Task: estimate the transition-state theory on optB88-vdW//r²SCAN+rVV10 (no better than guessing on published processes) result for the initial uptake of tricarbonyl(trimethylenemethane)ruthenium after the inhibitor ethanol (100 Pa; a full layer wherever it stays) on Cu2O(100) representing native copper oxide (bridging OH density 5.6 nm⁻²) versus a-SiO2 (OH density 4.1 nm⁻²) (precursor at 10 Pa) (remark: r2SCAN+rVV10 missed its lab check on sticking probabilities; first steps on ideal surfaces, not a film's selectivity; one patch of a glass that a learned potential made; the reference surface relaxed to a lower form; the slab has a lower form; this approach missed its lab check on selectivity; uptake on oxidised Cu may be too low).
Answer: log10 of the uptake rate on oxidised Cu over that on SiO2 at 150 °C -43.4